Calculations on gamma TiAl (r2SCAN structure) with HSE yield a Fermi velocity averaged over the Fermi surface of 5.87 ×10⁵ m/s.

Calculations on O in place of one Si atom in the top plane of the Ru/Si-terminated CsCl-type RuSi(110) surface (O relaxes off the site) with RPBE on rescaled rev-vdW-DF2 geometries (remark: the same calculation in rev-vdW-DF2 missed its lab check on pure metals; metastable, as the impurity lies lower away from the site) yield a substitution energy of O for Si (O referenced to gas-phase H2O minus H2, Si to solid Si) of 2.27 eV and an energy of segregation from the corresponding site 4.2 Å deep to this site (negative if favorable) of -1.58 eV.